Calculated properties

A-La$_2$O$_3$, antimony substitutional on lanthanum (Sb$_\text{La}$), charge +1, spin 1/2, about C3v symmetry, nucleus: La with 7 O at 2.34 to 2.66 Å, 3.65 Å from the atom with the most spin, mean of 3 alike / HSE (remark: this charge is never the stable one; the isotropic part lacks core polarization) / principal ¹³⁹La hyperfine coupling of smallest magnitude 6.70 MHz / principal ¹³⁹La hyperfine coupling of second-largest magnitude 7.11 MHz / principal ¹³⁹La hyperfine coupling of largest magnitude 9.54 MHz
MoP in P-6m2, Ga migration by the vacancy mechanism, on Mo's site, paired with a vacancy of Mo / r²SCAN (remark: not checked against measurements; a structure wasn't relaxed in its final electronic state) / binding energy of the solute–vacancy pair (positive values mean binding) 0.51 eV
zinc-blende GaAs in F-43m, Ga on As's site next to Ga on As's site, charge -1, spin 1/2, about C1 symmetry, nucleus: As with 4 Ga at 2.45 to 2.47 Å, 3.99 Å from the atom with the most spin / DD-PBE0 on HSE06 geometries (remark: sensitive to the k-mesh; rough, as it's sensitive to the k-mesh; the isotropic part lacks core polarization) / ⁷⁵As isotropic hyperfine coupling constant a$_{iso}$ 19.8 MHz / axial component T of the As-75 hyperfine tensor (A∥ = a$_{iso}$ + 2T) 16.5 MHz
α-cristobalite SiO2(101) with 4.9 single silanols per nm², band of the Si-O stretch of OH bonded to Si (mixed with the bend of OH bonded to Si; motion of the slab's own bonds; 7 modes per cell) at the reacting site after the step O-MoOCl3* + NH3 → O-MoOCl2(NH2)* + HCl (earlier: MoOCl4 binds at O-H and loses Cl as HCl), 1.6 nm² cell / GGA-PBEsol (remark: the product may have lower forms) / average length of the stretching bonds 1.640 angstrom
antipolar orthorhombic (Pbca) HfO2 with Si on 6.25% of the cation sites and Sn on 6.25% of the cation sites, stress-free, one quasi-random Hf28Si2Sn2O64 cell / r2SCAN+rVV10 / ECN(O) 3.2 / mean interatomic distance from O to its bonded neighbors 2.086 angstrom
the reaction SiHCl3* → SiCl3* + H* on Si-terminated NbSi2(10-12) precovered with 3.9 CH3O per nm², 1.53 nm² cell / optB88-vdW//rev-vdW-DF2 (remark: the same calculation in rev-vdW-DF2 missed its lab check on clean surfaces' barriers; the saddle is mainly another motion than the bond's breaking; the clean surface's value is doubtful) / transition-state destabilization relative to the clean surface, both energies referenced to the gas (positive = less stable) -0.11 eV
bare Ru(0001), gain peak (mostly the scissor of CH2 bonded to C and two Ru) in the infrared difference spectrum (after less before, reacting groups only, field normal to the surface, 20 cm-1 line width) of the step Et* → CH2=CH2* + H* (earlier: Et is adsorbed alone), 1.0 nm² cell / r2SCAN+rVV10 (remark: not checked against measurements; the product may have lower forms) / IR intensity increase ΔI per cell, as one line of the same peak height 2.2 km/mol
zinc-blende Ge$_{0.5}$Si$_{0.5}$, iron substitutional on silicon (Fe$_\text{Si}$), ordered structure, charge state -2, 4 unpaired electrons, phonon-carrier scattering neglected, defect concentration 1×10²⁰ cm⁻³, T = 300 K, RTA / r2SCAN + T-matrix and Boltzmann transport (remark: this method missed its lab check on dopants that give free carriers; leaves out scattering by the defect's spin or reorientation; the real, disordered material conducts heat much less well) / 50% accumulation frequency of the lattice thermal conductivity 1.4 THz / phonon mean free path ℓ at which the normalised accumulated κ is 50% 690 nm
aminated monoclinic HfO$_2$(001) (3.8 bridging NH$_2$/nm², 3.8 bridging OH/nm²) after adsorption of 7.6 HF/nm², removal of one surface atom as H2O(g), 1.05 nm^2 surface supercell / rev-vdW-DF2//r2SCAN+rVV10 (remark: not checked against measurements; a rebuilt layer, which a real surface needn't reach; an upper bound; the starting surface has a lower form) / minimum removal energy over the sites sampled, any ligands coming from the surface 1.83 eV
Si(100)-(2×1):H (one H per dimer atom), reaction Si-H* + TaCl5 → Si-Cl* + TaHCl4 (ligand's swap with surface hydrogen), slab area 1.18 nm² per cell / transition-state theory on RPBE//r2SCAN+rVV10 (remark: not checked against measurements) / log_10 r for barrier crossing from the gas phase (r in s⁻¹ per unoccupied site, p = 1 Torr, T = 100 °C) -19.5 / log_10 r for barrier crossing from the gas phase (r in s⁻¹ per unoccupied site, p = 1 Torr, T = 200 °C) -15.3 / log_10 r for barrier crossing from the gas phase (r in s⁻¹ per unoccupied site, p = 1 Torr, T = 300 °C) -12.6 / log_10 r for barrier crossing from the gas phase (r in s⁻¹ per unoccupied site, p = 1 Torr, T = 400 °C) -10.7
V_O–H complex near the a-SiO$_2$/a-InGaZnO$_4$ interface, in the amorphous SiO$_2$, 5.6 Å away from interface 2 / HISS (remark: one site in one model; the passivant doesn't stay bonded at the defect; not checked against measurements) / energy gain on capture of a free H atom (positive if bound), Fermi level at the a-InGaZnO$_4$ valence band maximum 4.25 eV / binding energy of H relative to a free H atom (positive if bound), Fermi level at midgap of amorphous InGaZnO$_4$ 2.48 eV
surface reaction SiH$_2$I$_2$_ad → SiH$_2$I_ad + I_ad on Si-terminated Mo$_3$Si(110) in the presence of 7.4 coadsorbed Br per nm², cell cross-section 1.35 nm^2 / r2SCAN+rVV10//rev-vdW-DF2 (remark: the same calculation in rev-vdW-DF2 missed its lab check on clean surfaces' barriers; the layer rearranges into a higher form than its reference, and a lower one may exist; it binds differently on the clean surface) / transition-state destabilization relative to the clean surface, both energies referenced to the gas (positive = less stable) 3.21 eV
formation of RhH(SH)Cl(CO) from RhCl(CO) and H$_2$S by gas-phase oxidative addition / ωB97X-D3(BJ) / product S-H distance for the bond that was broken 2.72 angstrom / Mayer bond index for the cleaved S-H bond in the product 0.04 / Rh–S internuclear separation for the product's new bond 2.22 angstrom / Mayer bond order (MBO) of the newly formed Rh–S bond in the product 1.21 / Rh–H internuclear separation for the product's new bond 1.50 angstrom / Mayer bond order (MBO) of the newly formed Rh–H bond in the product 0.94
OH-terminated α-Al$_2$O$_3$(0001) with 15.3 bridging OH nm⁻², band of the O-H stretch of weakly hydrogen-bonded OH bonded to two Al (the lower in wavenumber of 2 such; one mode per cell) at the reacting site after the step O-SiMe3* + Al2Me6 → O-Al2Me5* + SiMe4 (earlier: SiMe3(NMe2) binds at O-H and loses NMe2 as HNMe2), supercell cross-section 1.4 nm² / r2SCAN+rVV10 (remark: the product may have lower forms) / average length of the stretching bonds 0.961 angstrom / axial component of the bond's Cartesian interatomic force constant 49.1 eV/Å² / hydrogen-to-carbon distance in the hydrogen bond 2.46 angstrom
AlN (10$\bar{1}$0) face with all top aluminum sites singly occupied by NH$_2$ and all top nitrogen sites singly occupied by hydrogen, Cl atom (bonded to Si; one of 2 alike) of intact adsorbed SiCl4, areal coverage of 1.08 per square nanometer / PBEsol ΔSCF on r2SCAN+rVV10 geometries (remark: its lab check passed, but had no case like this) / E$_B$(Cl 2p3/2) (adsorbate-free surface E$_{vac}$ = 0, calibrated to one experimental line) 202.17 eV
aqueous cleavage of the Si-Ge bond of Si(OH)-Ge at a corner of a ten-atom cage cut from silicon and capped with H, as on a (111) face, with Si elsewhere (a cluster model of SiGe) by HF, extra explicit waters: 3, etchant: 1 M, mechanism: associative / ωB97M-V/SMD//B3LYP-D4 (remark: this method missed its lab check; no saddle was found, so a constrained structure stands in for it) / relative free energy of TS2 at 25 °C (Si-Ge cleavage, separated reactants taken as zero) 64.0 kJ/mol
amorphous gallium zinc oxide with an atomic Ga:Zn ratio of 1:1, Zn atom (bonded to 4 O; 2.75 Å from the defect) at interstitial H (charge +1; as a hydroxyl; nearest metals Zn at 2.4 Å, Zn at 2.4 Å, Zn at 2.6 Å, Ga at 2.7 Å and Zn at 2.7 Å) / HSE06 on r2SCAN geometries (remark: such values missed their lab check; a learned potential made the glass; includes a lasting rearrangement of the glass) / nuclear quadrupole coupling constant C_Q of ⁶⁷Zn -15.8 MHz
Ni(cyclo[CCHCHCHCH])(CH$_2$CHCH$_2$)* → Ni(CH$_2$CHCH$_2$)* + cyclo[CCHCHCHCH]* on Al-terminated Ni$_2$Al$_3$(10$\bar{1}$1) / harmonic transition-state theory on r2SCAN+rVV10//rev-vdW-DF2 (remark: the same calculation in rev-vdW-DF2 missed its lab check on barriers) / log10 of the reverse rate coefficient in s⁻¹ per surface site at 300 °C, for unit coverages of the reacting species 6.3
bilayer of boron phosphide on WSSe (S-W-Se from the bottom) sliding from AbA Ba to AbA Cb stacking, stacking order: bottom → top, anions: uppercase, in-plane lattices: strained to match / LDA (remark: not checked against measurements) / peak interlayer shear stress (out of AbA Cb stacking) 582 MPa
V2AlC in P63/mmc, Ti migration by the vacancy mechanism, on Al's site, paired with a vacancy of Al / r²SCAN (remark: not checked against measurements; activation energies built on it missed their lab check) / E$_m$ in the (001) plane 1.10 eV / highest saddle-point energy for solute jumps, relative to the most stable solute–vacancy pair 1.10 eV
α-O$_2$Te in P4$_1$2$_1$2, calcium substitutional on tellurium (Ca$_\text{Te}$), using elemental reference phases for the atomic chemical potentials / r2SCAN with HSE06 band edges (remark: not converged with the cell's size; not checked against measurements) / formation energy with the Fermi level at midgap -4.62 eV / favored charge state for the Fermi level at the gap center -2 e
[Ti(C$_2$O$_4$)(H$_2$O)$_4$]⁺ dissolved in water, octahedral, doublet, ligand bound by 2 carboxyl O; ligand, in any protonation state: oxalate / ωB97M-V/SMD//B3LYP-D4 with no outer waters / orbital energy of the HOMO -8.997 eV / LUMO energy level (E$_{LUMO}$, potentially a diffuse state) 0.182 eV / continuum solvation free energy ΔG$_{solv}$ -569.3 kJ/mol / μ (center-of-mass origin) 28.52 D
intermediate 2 for H$_3$PO$_4$-aided hydrolysis of the Si–Ge bond of SiH(OH)$_2$–GeH$_3$, a cluster model of SiGe, in water, 3 further explicit waters, etchant at 1 mol/L, associative path; at this point: with the bond broken and a new group on the center / B3LYP-D4/C-PCM / Si–Ge distance to the leaving group 4.385 angstrom
Ta2C in P-3m1, V on Ta's site, rich limits set by the pure elements or spontaneous vacancies, ignoring other compounds / optB86b-vdW on r2SCAN geometries (remark: not checked against measurements) / defect formation energy of dissolved V, Ta-rich chemical potentials, bulk V reference 0.50 eV / defect formation energy of dissolved V, C-rich chemical potentials, bulk V reference -0.49 eV